crystal & theory & remark & result \\
\hline
diamond (C) synthesized at 1700 °C with boron doping at a level of 10^19.3 cm⁻³ & VASP (PBEsol with hybrid band edges) & an upper limit & log10 of the compensating charge density in e/cm³ 12 \\
SnS grown in a hydrogen ambient (10^0 bar, 300 °C, anion share 1) with Na at a doping level of 10^18.7 cm⁻³ and given a post-growth anneal at 250 °C & VASP (PBEsol with hybrid band edges) & hydrogen from H2 or its compound with the anion, whichever gives it the lower chemical potential; an upper limit & log10 of the compensating charge density in e/cm³ 12 \\
MoS$_{2}$ doped with phosphorus (10^19.2 cm⁻³) and oxygen (10^16.6 cm⁻³) and annealed at 600 °C following growth at 1100 °C in 10^−4 bar of hydrogen with anion share 0.55 & HSE06 defect energies with mass action & hydrogen from H2 or its compound with the anion, whichever gives it the lower chemical potential; an upper limit & log10 of the compensating charge density in e/cm³ 12 \\
WS$_{2}$ (dopant: Nb, doping density: 10^20.55/cm³, growth: 1100 °C at anion share 0.88) & our DFT code (r2SCAN) & an upper limit & log10 of the compensating charge density in e/cm³ 12 \\
MoS2, doped with 10^19.78 cm⁻³ Nb, grown at 400 °C with anion share 0.3 & HSE06 defect energies with mass action & an upper limit & log10 of the compensating charge density in e/cm³ 12 \\
GaAs (dopant: Be, doping density: 10^19.62/cm³, growth: 400 °C at anion share 0.6) & our DFT code (r2SCAN) & an upper limit & log10 of the compensating charge density in e/cm³ 12 \\
Ge:Ga ([Ga] = 10^20.29 cm⁻³) grown at 420 °C & our DFT code (r2SCAN) & an upper limit & log10 of the compensating charge density in e/cm³ 12 \\
ZnTe grown in a hydrogen ambient (10^0 bar, 320 °C, anion share 0) with P at a doping level of 10^17.5 cm⁻³ & VASP (PBEsol) & an upper limit & log10 of the compensating charge density in e/cm³ 12 \\
WSe$_{2}$ grown in a hydrogen ambient (10^−3.5 bar, 900 °C, anion share 0.3) with Nb at a doping level of 10^19.83 cm⁻³ and given a post-growth anneal at 425 °C & HSE06 defect energies with mass action & an upper limit & log10 of the compensating charge density in e/cm³ 12 \\
ZnTe (dopant: As, doping density: 10^17.1/cm³, growth: 700 °C at anion share 0.5) & HSE (33% exact exchange) defect energies in mass action & an upper limit & log10 of the compensating charge density in e/cm³ 12 \\
CuGaS2 with 40% CuAlS2, doped with 10^17.2 cm⁻³ Zn, grown at 600 °C with anion share 1 and copper share 1 & our DFT code (r2SCAN) & - & log10 of the compensating charge density in e/cm³ 14.62; chemical-potential supersaturation -0.676 eV \\
GaAs grown at 1000 °C with anion share 0.4, incorporating 20% GaP and 10^19.5 magnesium atoms per cm³ & VASP (PBEsol with hybrid band edges) & - & log10 of the compensating charge density in e/cm³ 19.04; chemical-potential supersaturation 0.166 eV \\
WSe$_{2}$ grown at 900 °C with anion share 0.8, incorporating 20% WS$_{2}$ and 10^20 tantalum atoms per cm³ & VASP (PBEsol with hybrid band edges) & an upper limit & log10 of the compensating charge density in e/cm³ 12 \\
Ge with 50% Si, doped with 10^19.8 cm⁻³ Ga, grown at 820 °C & our DFT code (r2SCAN) & an upper limit & log10 of the compensating charge density in e/cm³ 12 \\
BAs grown in a hydrogen ambient (10^−3 bar, 900 °C, anion share 0.25) with Be at a doping level of 10^18.5 cm⁻³ and given a post-growth anneal at 575 °C & VASP (PBEsol with hybrid band edges) & an upper limit & log10 of the compensating charge density in e/cm³ 12 \\
GaAs (dopant: Zn, doping density: 10^17/cm³, growth: 800 °C at anion share 0) & HSE (33% exact exchange) defect energies with PBEsol corrections in mass action & an upper limit & log10 of the compensating charge density in e/cm³ 12 \\
Si, doped with 10^19.3 cm⁻³ Ga, grown at 900 °C & HSE (25% exact exchange in Si, 33% in Ge) defect energies with mass action & an upper limit & log10 of the compensating charge density in e/cm³ 12 \\
SiGe grown at 750 °C with 37% Ge and Ga doping of 10^19.4 cm⁻³ & our DFT code (r2SCAN) & an upper limit & log10 of the compensating charge density in e/cm³ 12 \\
GaAs (dopant: Mg, doping density: 10^17.9/cm³, growth: 750 °C at anion share 0.5) & our DFT code (r2SCAN) & an upper limit & log10 of the compensating charge density in e/cm³ 12 \\
BAs (dopant: Be, doping density: 10^18.55/cm³, growth: 900 °C at anion share 1) & our DFT code (r2SCAN) & an upper limit & log10 of the compensating charge density in e/cm³ 12 \\
CuAlO$_{2}$ grown at 700 °C (anion share 1, Cu share 1) with Be at a doping level of 10^15 cm⁻³ & VASP (PBEsol) & - & log10 of the compensating charge density in e/cm³ 14.08; chemical-potential supersaturation -0.713 eV \\
MoS2 with 5% WS2, doped with 10^20.6 cm⁻³ Ta, grown at 800 °C with anion share 0.85 and 10^−4 bar of hydrogen, annealed at 675 °C & VASP (PBEsol with hybrid band edges) & hydrogen from H2 or its compound with the anion, whichever gives it the lower chemical potential; an upper limit & log10 of the compensating charge density in e/cm³ 12 \\
WSe$_{2}$ grown in a hydrogen ambient (10^−3.5 bar, 1100 °C, anion share 0.3) with As at a doping level of 10^17.1 cm⁻³ and given a post-growth anneal at 425 °C & VASP (PBEsol with hybrid band edges) & an upper limit & log10 of the compensating charge density in e/cm³ 12 \\
GeO$_{2}$ (dopant: Ga, doping density: 10^18.3/cm³, growth: 700 °C at anion share 0.9) & our DFT code (r2SCAN) & an upper limit & log10 of the compensating charge density in e/cm³ 12 \\
Ge:Al ([Al] = 10^19.95 cm⁻³) grown at 1100 °C & VASP (PBEsol) & an upper limit & log10 of the compensating charge density in e/cm³ 12 \\
Cu$_{2}$O grown in a hydrogen ambient (10^0 bar, 650 °C, anion share 0.5) with Na at a doping level of 10^17.7 cm⁻³ and given a post-growth anneal at 500 °C & our DFT code (r2SCAN) & hydrogen from H2 or its compound with the anion, whichever gives it the lower chemical potential & log10 of the compensating charge density in e/cm³ 14.23 \\
GaSb with 45% GaAs, doped with 10^17.8 cm⁻³ Zn, grown at 450 °C with anion share 0.5 and 10^−1 bar of hydrogen, annealed at 450 °C & VASP (PBEsol with hybrid band edges) & an upper limit & log10 of the compensating charge density in e/cm³ 12 \\
SnO (dopant: Tl, doping density: 10^16/cm³, growth: 650 °C at anion share 1) & VASP (PBEsol with hybrid band edges) & an upper limit & log10 of the compensating charge density in e/cm³ 12 \\
4H-SiC, doped with 10^17 cm⁻³ Ga, grown at 1425 °C with anion share 0.8 & HSE06 defect energies in mass action & an upper limit & log10 of the compensating charge density in e/cm³ 12 \\
SnS:Na,Pb ([Na] = 10^18.52 cm⁻³, [Pb] = 10^18.4 cm⁻³) grown at 300 °C with anion share 1 & HSE (33% exact exchange) defect energies in mass action & an upper limit & log10 of the compensating charge density in e/cm³ 12 \\
CuGaO2, doped with 10^20.7 cm⁻³ Mg, grown at 570 °C with anion share 0.7 and copper share 1 & our DFT code (r2SCAN) & an upper limit & log10 of the compensating charge density in e/cm³ 12 \\
WSe$_{2}$ grown at 1100 °C with anion share 0.8, incorporating 5% WS$_{2}$ and 10^20.61 tantalum atoms per cm³ & HSE06 defect energies with mass action & an upper limit & log10 of the compensating charge density in e/cm³ 12 \\